Computed values

monoclinic MnRuOCl4 (space group C2/m) | r²SCAN+U | atomic volume 19.8 Å³/atom
Ru2B (space group P63/mmc) | r²SCAN | atomic volume 11.3 Å³/atom